According to PBE, simple cubic antimony has a highest zone-centre vibration of the computed cell of 76.57 cm⁻¹. At the PET-MAD-S 1.6 (machine-learned potential) level, ordered Na0.25Rb0.75H (Fmm2, #42) shows a highest zone-centre vibration of the computed cell of 779.5 cm⁻¹ and an energy relative to the Pmmm order of -9.169 meV/atom. According to rigid-ion Morse (force field), SnGeSi2O8 (Amm2) has a highest zone-centre vibration of the computed cell of 992.9 cm⁻¹ and an energy relative to the Pmmm order of 3.299 meV/atom. According to MACE-MPA-0 (machine-learned potential), CsKSnCl6 (P4_2/mmc, #131) has a highest zone-centre vibration of the computed cell of 290.1 cm⁻¹ and an energy relative to the F-43m order of -0.575 meV/atom.